Crystal & Space group & System & Functional & Remark & γ$_{surf}$ [J/m2] \\
\hline
LaPdAg$_2$In$_4$(10$\bar{1}$0) & R$\bar{3}$m, no. 166 & 5.4 Å thin film & HSE06 & doubtful: it includes the strain energy of another functional's geometry & 0.77 \\
PbSn$_4$S$_5$(100) & I4, no. 79 & 4.6 Å thin film & AM05 & doubtful: it includes the strain energy of another functional's geometry & 0.31 \\
Sc2Au2Zn3 & C2/m & (100) surface, 13.2 Å film & mBEEF & doubtful: it includes the strain energy of another functional's geometry & 1.35 \\
Fe2RhAu & I4/mmm & (100) surface, 7.6 Å film & r2SCAN & - & 2.06 \\
Sc$_2$MoMn(110) & P4mm, no. 99 & 6.4 Å thin film & r²SCAN+rVV10 & - & 1.77 \\
Mn$_2$Ge(10$\bar{1}$0) & P$\bar{6}$2m, no. 189 & 16.7 Å thin film & PBEsol & - & 2.03 \\
Rb$_2$CuTaSe$_4$(010) & Fddd, no. 70 & 13.8 Å thin film & r²SCAN+SOC & doubtful: it includes the strain energy of another functional's geometry & 0.23 \\
CeN(110) & Fm$\bar{3}$m, no. 225 & 7.1 Å thin film & PBEsol & - & 1.78 \\
MnPdTe$_4$(010) & C2/m, no. 12 & 4.0 Å thin film & MACE-MPA-0 (machine-learned potential) & - & 0.33 \\
CaCuAl & I4/mmm & (100) surface, 8.6 Å film & HSE06 & doubtful: it includes the strain energy of another functional's geometry & 0.97 \\
6R-CaSi$_2$(11$\bar{2}$0) & R$\bar{3}$m, no. 166 & 3.9 Å thin film & mBEEF & doubtful: it includes the strain energy of another functional's geometry & 0.90 \\
ZrRh8Sb2 & Immm & (001) surface, 18.2 Å film & HSE06 & doubtful: it includes the strain energy of another functional's geometry & 1.90 \\
YScAsTe(11$\bar{2}$0) & R3m, no. 160 & 6.0 Å thin film & HSEsol & doubtful: it includes the strain energy of another functional's geometry & 1.16 \\
MgNi$_6$Ge$_6$(10$\bar{1}$1) & P6/mmm, no. 191 & 11.4 Å thin film & HSE06 & doubtful: it includes the strain energy of another functional's geometry & 1.13 \\
Sr$_2$AsI(11$\bar{2}$0) & R$\bar{3}$m, no. 166 & 18.2 Å thin film & PET-OMAD-S (machine-learned potential) & - & 0.62 \\
Zr$_3$ZnIn$_2$(110) & P4/mmm, no. 123 & 6.5 Å thin film & HSE06 & doubtful: it includes the strain energy of another functional's geometry & 1.49 \\